Calculated properties

[DFT (r2SCAN)] Ba2Rh4InSb3 in P-4m2: electric field gradient V_zz at Ba = -2.24 ×10²¹ V/m², asymmetry parameter η of the Ba EFG tensor = 0.66, magnitude of C_Q(Ba) = 12.8 MHz, position of the highest-frequency peak in the barium NQR spectrum = 6.85 MHz, electric field gradient V_zz at In = 2.03 ×10²¹ V/m², asymmetry parameter η of the In EFG tensor = 0.00
[DFT (r2SCAN)] Ce2TcNi3Si4 in P-4m2: electric field gradient V_zz at Tc = 2.41 ×10²¹ V/m², asymmetry parameter η of the Tc EFG tensor = 0.00, magnitude of C_Q(Tc) = 7.51 MHz, position of the highest-frequency peak in the technetium NQR spectrum = 1.25 MHz
[r2SCAN+rVV10] Y6GaTe5 in C2/m: electric field gradient V_zz at Ga = -0.34 ×10²¹ V/m², asymmetry parameter η of the Ga EFG tensor = 0.60, magnitude of C_Q(Ga) = 1.42 MHz, position of the highest-frequency peak in the gallium NQR spectrum = 0.753 MHz
[DFT (r2SCAN)] DyNiAl4 in Cmcm: electric field gradient V_zz at Ni = -1.91 ×10²¹ V/m², asymmetry parameter η of the Ni EFG tensor = 0.95, magnitude of C_Q(Ni) = 7.47 MHz, position of the highest-frequency peak in the nickel NQR spectrum = 4.26 MHz
[DFT (r2SCAN)] KTlH2Cl4 in I422: electric field gradient V_zz at H = 0.54 ×10²¹ V/m², asymmetry parameter η of the H EFG tensor = 0.02, magnitude of C_Q(H) = 0.037 MHz, position of the highest-frequency peak in the hydrogen NQR spectrum = 0.028 MHz, electric field gradient V_zz at Cl = 11.8 ×10²¹ V/m², asymmetry parameter η of the Cl EFG tensor = 0.15
[r2SCAN+rVV10] Rb2(O2)Br2 in P-3m1: electric field gradient V_zz at Rb = -1.22 ×10²¹ V/m², asymmetry parameter η of the Rb EFG tensor = 0.02, magnitude of C_Q(Rb) = 3.95 MHz, position of the highest-frequency peak in the rubidium NQR spectrum = 1.97 MHz, electric field gradient V_zz at Br = 0.34 ×10²¹ V/m², asymmetry parameter η of the Br EFG tensor = 0.08
[DFT (r2SCAN)] Ta5Mn4Ru in P4/mmm: electric field gradient V_zz at Ru = 0.73 ×10²¹ V/m², asymmetry parameter η of the Ru EFG tensor = 0.00, magnitude of C_Q(Ru) = 8.14 MHz, position of the highest-frequency peak in the ruthenium NQR spectrum = 2.44 MHz
[DFT (r2SCAN)] Fe2Pt3Au in P4/mmm: electric field gradient V_zz at Fe = 1.81 ×10²¹ V/m², asymmetry parameter η of the Fe EFG tensor = 0.00
[DFT (r2SCAN)] α-silver gallate: electric field gradient V_zz at Ag = -17.7 ×10²¹ V/m², asymmetry parameter η of the Ag EFG tensor = 0.00, electric field gradient V_zz at Ga = 3.12 ×10²¹ V/m², asymmetry parameter η of the Ga EFG tensor = 0.00, magnitude of C_Q(Ga) = 12.9 MHz, position of the highest-frequency peak in the gallium NQR spectrum = 6.45 MHz
[DFT (r2SCAN)] TiW2AlC2 in P6_3/mmc: electric field gradient V_zz at Al = -4.04 ×10²¹ V/m², asymmetry parameter η of the Al EFG tensor = 0.00, magnitude of C_Q(Al) = 14.3 MHz, position of the highest-frequency peak in the aluminum NQR spectrum = 4.30 MHz, electric field gradient V_zz at C = -0.35 ×10²¹ V/m², asymmetry parameter η of the C EFG tensor = 0.00
[DFT (r2SCAN)] Pa6C5H in C2/m: electric field gradient V_zz at H = -0.02 ×10²¹ V/m²
[DFT (r2SCAN)] scandium(III) oxide in R-3: electric field gradient V_zz at O = -1.14 ×10²¹ V/m², asymmetry parameter η of the O EFG tensor = 0.60, magnitude of C_Q(O) = 0.708 MHz, position of the highest-frequency peak in the oxygen NQR spectrum = 0.200 MHz
[DFT (r2SCAN)] CaY4Si3O13 in P6_3: electric field gradient V_zz at Ca = -3.20 ×10²¹ V/m², asymmetry parameter η of the Ca EFG tensor = 0.00, magnitude of C_Q(Ca) = 3.16 MHz, position of the highest-frequency peak in the calcium NQR spectrum = 0.676 MHz, electric field gradient V_zz at Si = -1.12 ×10²¹ V/m², asymmetry parameter η of the Si EFG tensor = 0.95
[DFT (r2SCAN)] Pd2PtAgB in P4/mmm: electric field gradient V_zz at B = -0.53 ×10²¹ V/m², asymmetry parameter η of the B EFG tensor = 0.00, magnitude of C_Q(B) = 0.523 MHz, position of the highest-frequency peak in the boron NQR spectrum = 0.261 MHz
[r2SCAN+rVV10] Li2In2SiSe6 in Cc: electric field gradient V_zz at Si = -0.35 ×10²¹ V/m², asymmetry parameter η of the Si EFG tensor = 0.79
[r2SCAN+rVV10] Rb3NbS4 in Pnma: electric field gradient V_zz at Nb = -1.47 ×10²¹ V/m², asymmetry parameter η of the Nb EFG tensor = 0.66, magnitude of C_Q(Nb) = 11.4 MHz, position of the highest-frequency peak in the niobium NQR spectrum = 1.83 MHz
[DFT (r2SCAN)] BaBiF6 in P4_2/mcm: electric field gradient V_zz at Ba = 7.05 ×10²¹ V/m², asymmetry parameter η of the Ba EFG tensor = 0.00, magnitude of C_Q(Ba) = 40.2 MHz, position of the highest-frequency peak in the barium NQR spectrum = 20.1 MHz, electric field gradient V_zz at Bi = -11.0 ×10²¹ V/m², asymmetry parameter η of the Bi EFG tensor = 0.49
[DFT (r2SCAN)] Te2SO4F6 in P212121: electric field gradient V_zz at S = -0.74 ×10²¹ V/m², asymmetry parameter η of the S EFG tensor = 0.18, magnitude of C_Q(S) = 1.25 MHz, position of the highest-frequency peak in the sulfur NQR spectrum = 0.628 MHz
[DFT (r2SCAN)] Y5Ag4Zn in P4/mmm: electric field gradient V_zz at Zn = 0.36 ×10²¹ V/m², asymmetry parameter η of the Zn EFG tensor = 0.00, magnitude of C_Q(Zn) = 1.07 MHz, position of the highest-frequency peak in the zinc NQR spectrum = 0.320 MHz
[DFT (r2SCAN)] Pd4BiAs in C2/c: electric field gradient V_zz at Bi = 22.7 ×10²¹ V/m², asymmetry parameter η of the Bi EFG tensor = 0.95, magnitude of C_Q(Bi) = 231 MHz, position of the highest-frequency peak in the bismuth NQR spectrum = 35.6 MHz, electric field gradient V_zz at As = -9.90 ×10²¹ V/m², asymmetry parameter η of the As EFG tensor = 0.24
[DFT (r2SCAN)] ordered YNi2As1.5P0.5 in P-4m2: electric field gradient V_zz at Y = -0.61 ×10²¹ V/m², asymmetry parameter η of the Y EFG tensor = 0.15, electric field gradient V_zz at P = -4.21 ×10²¹ V/m², asymmetry parameter η of the P EFG tensor = 0.00
[r2SCAN+U] Na3Fe(BO3)(PO4) in P21/m: electric field gradient V_zz at Fe = 4.49 ×10²¹ V/m², asymmetry parameter η of the Fe EFG tensor = 0.95, electric field gradient V_zz at B = 2.60 ×10²¹ V/m², asymmetry parameter η of the B EFG tensor = 0.34, magnitude of C_Q(B) = 2.55 MHz, position of the highest-frequency peak in the boron NQR spectrum = 1.30 MHz
[r2SCAN+rVV10] YBiS in P4/nmm: electric field gradient V_zz at S = 1.38 ×10²¹ V/m², asymmetry parameter η of the S EFG tensor = 0.00, magnitude of C_Q(S) = 2.32 MHz, position of the highest-frequency peak in the sulfur NQR spectrum = 1.16 MHz
[DFT (r2SCAN)] La6UO12 in R-3: electric field gradient V_zz at La = -17.0 ×10²¹ V/m², asymmetry parameter η of the La EFG tensor = 0.59, magnitude of C_Q(La) = 84.7 MHz, position of the highest-frequency peak in the lanthanum NQR spectrum = 17.5 MHz, electric field gradient V_zz at U = 56.9 ×10²¹ V/m², asymmetry parameter η of the U EFG tensor = 0.00